CaPt2GeSi (space group P4/nmm, #129) by r2SCAN+SOC -> density of states within about 0.2 eV of the Fermi level 0.427 states/eV per atom
Co8Si (space group I4/mmm, #139) by optPBE-vdW -> density of states within about 0.2 eV of the Fermi level 1.090 states/eV per atom, spin polarisation near the Fermi level -60.31 %, largest spin moment on one atom 1.430 μB
MgTi2Nb (space group P4/mmm, #123), (1 1 0) facet, 11.7 Å thick film by DFT (r2SCAN) -> density of states within about 0.2 eV of the Fermi level 1.308 states/eV per atom
CaFe2SiP (space group I4mm), (100) surface, 7.7 Å film by hybrid DFT (HSE06) -> density of states within about 0.2 eV of the Fermi level 0.176 states/eV per atom, spin polarisation near the Fermi level 55.54 %, largest spin moment on one atom 2.803 μB